Calculated properties

Calculations on a surface N atom (bonded to 2 H and Si, and to B of the adsorbate; donating an H bond to N; level with the adsorbate-free surface's top heavy atom) beside intact adsorbed BF3 on β-Si3N4(0001) with 6.0 NH2 and 6.0 NH per nm² (coverage 0.67 per nm²) with r2SCAN ΔSCF on r2SCAN+rVV10 geometries (remark: its lab check passed, but had no case like this) yield an EB(N 1s) (adsorbate-free surface E_vac = 0, calibrated to one experimental line) of 403.58 eV, a XPS chemical shift of N 1s from the substrate component of 3.16 eV, a N 1s XPS shift due to initial-state effects, measured from the substrate's own peak of 2.15 eV and a N 1s core-level shift from the substrate line (final-state part only) of 1.01 eV.

Calculations on an N atom (in C10H26HfN3; bonded to H, C and Hf; accepting an H bond from O) of the adsorbed product of the step O-Hf(NEt2)3* → O-Hf(NHEt)(NEt2)2* + CH2=CH2 (earlier: Hf(NEt2)4 binds at O-H and loses NEt2 as HNEt2) on OH-terminated α-cristobalite SiO₂(101) bearing 4.9 single Si–OH groups per square nanometer (surface concentration Γ = 0.61 nm⁻²) with PBEsol ΔSCF on r2SCAN+rVV10 geometries (remark: its lab check passed, but had no case like this; the product may have lower forms) yield an EB(N 1s) (adsorbate-free surface E_vac = 0, calibrated to one experimental line) of 403.19 eV.